At the optB88-vdW//rev-vdW-DF2 level, the reaction CH3NHCH2* → CH3NHCH* + H* on Rh(111) (remark: the same calculation in rev-vdW-DF2 missed its lab check) shows an activation barrier from the adsorbed reactant of 0.56 eV.
At the RPBE//rev-vdW-DF2 level, the reaction TiNF* → TiF* + N* on N/Ti-terminated TiN(100) shows an activation barrier from the adsorbed reactant of 3.17 eV.